Calculated properties

VHf3Si8 [#21] was studied in DFT-r2SCAN, where its DOS within ~0.4 eV of EF equals 0.256 states/eV per atom.

Ga6N5P [#156] was studied in PBE+D4, where its DOS within ~0.4 eV of EF equals 0.044 states/eV per atom.

Co2Si [Pnma] was studied in DFT-PBE, where its DOS within ~0.4 eV of EF equals 0.902 states/eV per atom, its spin polarization P close to the Fermi level equals -8.47 % and its maximum local spin moment equals 0.502 μB.

Nb2ZrSnS8 [#156] was studied in GFN1-xTB (tight binding) (remark: doubtful: it relaxed to a cell whose proportions differ from the given one's by over 8%), where its DOS within ~0.4 eV of EF equals 0.723 states/eV per atom.

Co7Mo3W3 [#160] was studied in DFT-PBEsol, where its DOS within ~0.4 eV of EF equals 1.126 states/eV per atom, its spin polarization P close to the Fermi level equals -5.33 % and its maximum local spin moment equals 0.939 μB.

ordered Sn0.5Ge0.25Si0.25 [#8] was studied in RPBE, where its DOS within ~0.4 eV of EF equals 0.062 states/eV per atom.

Nb6CN2 [#149] was studied in DFT-PBEsol, where its DOS within ~0.4 eV of EF equals 0.367 states/eV per atom.

Ni6Ca2P5 [#139] (pressure: 2 GPa) was studied in DFT-PBEsol, where its DOS within ~0.4 eV of EF equals 0.540 states/eV per atom.

Within optB88-vdW, ordered TaPtS0.5Se3.5 [#6] is found to have a DOS within ~0.4 eV of EF of 0.359 states/eV per atom.

InAg [#10] was studied in DFT-PBE, where its DOS within ~0.4 eV of EF equals 0.324 states/eV per atom.

Within DFT-PBE, Lu2CoAl8 [P4/mmm] (+2.25% shear strain between [100] and [001]) is found to have a DOS within ~0.4 eV of EF of 0.316 states/eV per atom.

Within DFT-PBEsol, Ni2MgP [#62] (uniaxially strained by +1% along [001], zero transverse strain) is found to have a DOS within ~0.4 eV of EF of 0.387 states/eV per atom, an energy relative to the unstrained structure of 0.791 meV atom⁻¹ and a uniaxial stress σ (positive in tension) of 1.893 GPa.

Sn3La5 [#193] was studied in DFT-r2SCAN, where its DOS within ~0.4 eV of EF equals 0.893 states/eV per atom.

Within vdW-DF-C09, Ni9PtFe2 [#123] ((001) in-plane biaxial strain of +2%) is found to have a DOS within ~0.4 eV of EF of 1.073 states/eV per atom, a spin polarization P close to the Fermi level of -49.98 % and a maximum local spin moment of 2.745 μB.

Within LDA (VWN), Pt6MgSrO8 [#200] (remark: doubtful) is found to have a DOS within ~0.4 eV of EF of 0.229 states/eV per atom.

Within DFT-PBEsol, VMoGe4 [P21/m] (-1% uniaxial strain along [100]) is found to have a DOS within ~0.4 eV of EF of 0.431 states/eV per atom, an energy relative to the unstrained structure of 1.142 meV atom⁻¹ and a uniaxial stress σ (positive in tension) of -2.252 GPa.

Within r²SCAN+rVV10, Al2WTaN4 [#156] is found to have a DOS within ~0.4 eV of EF of 0.467 states/eV per atom.

VHfS4 [#7] was studied in DFT-r2SCAN, where its DOS within ~0.4 eV of EF equals 0.271 states/eV per atom, its spin polarization P close to the Fermi level equals 90.30 % and its maximum local spin moment equals 1.344 μB.

CoNi4Si10 [R-3m] was studied in DFT-PBEsol, where its DOS within ~0.4 eV of EF equals 0.228 states/eV per atom.

W3SnS5Se3 [P3m1] (-4.5% uniaxial strain along [11-20], other dimensions held) was studied in PBE+D3(BJ), where its DOS within ~0.4 eV of EF equals 0.175 states/eV per atom, its energy relative to the unstrained structure equals 23.04 meV atom⁻¹ and its uniaxial stress σ (positive in tension) equals -8.742 GPa.

PdS2 [#205] (in the unit cell of PdSe2) was studied in DFT-PBE, where its DOS within ~0.4 eV of EF equals 0.627 states/eV per atom.

Ni2FeTi2Zr [#11] ((001) in-plane biaxial strain of +1%) was studied in DFT (LDA), where its DOS within ~0.4 eV of EF equals 0.790 states/eV per atom.

Within r²SCAN+D3(BJ), TaSnPt2S8 [P2/m] (on the lattice of TaSnPt2Se8) is found to have a DOS within ~0.4 eV of EF of 0.481 states/eV per atom.

Within DFT-PBE, CrMo2Ta3N6 [#12] ((001) in-plane biaxial strain of -0.75%) is found to have a DOS within ~0.4 eV of EF of 0.382 states/eV per atom, an energy relative to the unstrained structure of 2.549 meV atom⁻¹ and an average of the two in-plane principal stresses (tension taken as positive) of -4.985 GPa.

Ti2IrNiSi2 [P21/m] (+1.5% uniaxial strain along [001]) was studied in DFT-r2SCAN (remark: doubtful: the average over energy may be far from the value at the Fermi level itself, and can even change the other way), where its DOS within ~0.4 eV of EF equals 0.608 states/eV per atom.

Al2TiLa3O9 [#123] was studied in DFT-PBE, where its DOS within ~0.4 eV of EF equals 0.185 states/eV per atom, its spin polarization P close to the Fermi level equals 29.96 % and its maximum local spin moment equals 0.357 μB.

Within vdW-DF-cx, HfWS2Se2 [P3m1] is found to have a DOS within ~0.4 eV of EF of 0.180 states/eV per atom.

Within SCAN, ReMoW2S8 [#156] is found to have a DOS within ~0.4 eV of EF of 0.232 states/eV per atom.

Within DFT-PBE, CoNi3Si8 [Pmmm] (at 5 GPa) (remark: doubtful) is found to have a DOS within ~0.4 eV of EF of 0.171 states/eV per atom.

SnTi5N6 [#12] was studied in revPBE, where its DOS within ~0.4 eV of EF equals 0.445 states/eV per atom.

Within DFT (LDA), Mo3TiS5Se3 [P3m1] is found to have a DOS within ~0.4 eV of EF of 0.484 states/eV per atom.

Within DFT-PBEsol, W2HfTaN4 [#25] (ordered Pmm2 structure with 22% unlike-atom pairs) is found to have a DOS within ~0.4 eV of EF of 0.269 states/eV per atom and an energy per atom referenced to the Pmm2-ordered phase with 44% unlike pairs of 48.59 meV atom⁻¹.